DFT results

## Zn6Ti3SiGe2 (C2/m, No. 12)
DFT-r2SCAN results
average distance d_avg from Si to the 12 nearest atoms: 2.725 Å
average distance d_avg from Ge to the 12 nearest atoms: 2.741 Å

## Cu2MgSiS2TeSe (P1, No. 1)
DFT-r2SCAN results
highest phonon frequency at q = 0 for the cell used in the calculation: 473.0 1/cm
MgCu2SiS2Se2–MgCu2SiS2Te2 mixing energy (C2 endmembers as reference): 6.890 meV per atom